Q: What does r²SCAN give for interstitial Cd (Cd_i) diffusion in TaC (Fm-3m)?
A: The Bader charge of Cd (in the lowest state) is -0.39 e, the magnetic moment of Cd (in the lowest state) is 0 μB, the relaxation volume (in the lowest state) is 26.3 Å³, the shortest Cd-C distance (in the lowest state) is 2.09 Å and the shortest Cd-Ta distance (in the lowest state) is 2.52 Å.

Q: What does r²SCAN give for an extra Cd atom in amorphous Si3N4 (charge +1, mean over cells' lowest sites) (remark: a learned potential made the glass; the guest binds to a flaw of the glass in some cells; charge or spin leaves the guest in some cells)?
A: The Bader charge of Cd is 0.94 e and the net spin moment is 1 μB.

Task: estimate the r²SCAN result for Cl on Te's site next to In on Cd's site in zinc-blende CdTe (F-43m) (charge 0).
Answer: Bader charge of Cd (mean over 3 atoms 3.1 Å from the defect's centre) 0.69 e, Bader charge of Te (mean over 3 atoms 4.4 Å from the defect's centre) -0.62 e, Bader charge of Te (mean over 3 atoms 4.6 Å from the defect's centre) -0.60 e, Bader charge of Te (mean over 3 atoms 5.1 Å from the defect's centre) -0.58 e and Bader charge of Cd (mean over 3 atoms 5.8 Å from the defect's centre) 0.60 e

Q: What does r²SCAN give for Cd on Al's site in AuAl2 (Fm-3m)?
A: The Bader charge of Cd is 0.27 e, the magnetic moment of Cd is 0 μB, the relaxation volume is 7.1 Å³, the shortest Cd-Au distance is 2.73 Å and the shortest Cd-Al distance is 3.01 Å.